Calculated properties

(SeOF3)(PF6) (Pnma) by r2SCAN+rVV10 -> formation enthalpy -2.05 eV atom⁻¹
wurtzite mercuric sulfide, element: S, hole: whole by r2SCAN, with a whole hole -> S K-edge E0 (first inflection, FCH) 2470.4 eV, full-core-hole first-peak position in S 1s XAS 2471.0 eV, absorption cross-section at the first S K-edge peak with a full core hole 0.179 Mb, S K-edge XAS energy at maximum intensity, E_max (FCH) 2471.0 eV
LaBi5O9 (Cm) by HSE06 -> calculated band gap 2.13 eV
(30-31)-oriented ScNi5 surface (P6/mmm) by r2SCAN -> surface energy per unit area 2.18 J/m²
Ta2CoB2 (Immm) by r2SCAN -> net spin moment 0.00 Bohr magnetons per atom
Ti4As3 (I-43d) by PBEsol -> density 6.32 g/cm^3, signed distance to the hull of all other phases (positive above) 6 meV atom⁻¹, electronic DOS g(EF) 0.82 per eV per atom
Ag3Hf2F14 (C2/m) by r2SCAN+DMFT at 600 K, paramagnetic -> largest instantaneous local magnetic moment along one axis from DMFT 0.96 Bohr magnetons, largest screened local moment along one axis from paramagnetic DMFT 0.92 Bohr magnetons, calculated energy gap of the paramagnetic state from dynamical mean-field theory 4.2 eV
Fe2Co (I4/mmm) by r2SCAN -> largest site-resolved magnetic moment 2.94 Bohr magnetons, saturation magnetization 2.51 T, unsigned degree of spin polarisation at EF 14 %, energy by which FM order is favored over the best competing order 279 meV per magnetic atom; vs experiment: Fe2Co (phase not stated): saturation magnetisation 2.43 T (298 K, saturation induction, approximate composition)